Simulation summary

[TASK] near-interface C dangling bond (three C–Si back bonds) in model 3 of polar-face 4H-SiC/SiO2 after F addition, 0.9 Å inside 4H-SiC from interface 2, SiO2/4H-SiC on the (000-1) C face (remark: one site in one model; a lower structure may be missing; a nearby site is lower; a lower state of another sort isn't counted; includes a wider rearrangement of the stack; the same calculation in HSE06 missed its lab check): trap energy E_T − E_V for the 0/-2 transition, with E_V of 4H-SiC = 2.45 eV